Computed values

Crystal, Symmetry, System, Method, Ionization energy [eV]
Mg1 N3 Sc1 Zr1(131) slab, "C2/m, monoclinic", -, r2SCAN, 4.06
Al2 Mg1 O4(0001) slab, "R-3m, rhombohedral", -, r2SCAN, 5.65
Ag1 F3 H2(001) slab, "C2/c, monoclinic", -, r2SCAN, 6.91
Mg1 O4 Si1 V1(100) slab, "Pnma, orthorhombic", -, r2SCAN, 2.22
CsFeMoO5, Pna21, (100) surface, r2SCAN, 5.84
Ge1 S3 Sn1(001) slab, "P21/m, monoclinic", -, r2SCAN+rVV10, 5.59
La1 Mo1 O3(112) slab, "Pnma, orthorhombic", -, r2SCAN, 3.40
Cu2 Ge1 S6 Sb2(010) slab, "Cm, monoclinic", -, r2SCAN+rVV10, 5.17
Cl1 N1 Zn2(100) slab, "Pna21, orthorhombic", -, r2SCAN, 5.85
S6 Sb1 Sc1 Sn2(001) slab, "P-1, triclinic", -, r2SCAN+rVV10, 5.62
Al1 Ga1 Sb2 Se2 Zn2(100) slab, "P21, monoclinic", -, r2SCAN+rVV10, 5.14
In1 Sb1 Te1 Zn1(11-20) slab, "R3m, rhombohedral", -, r2SCAN+rVV10, 5.02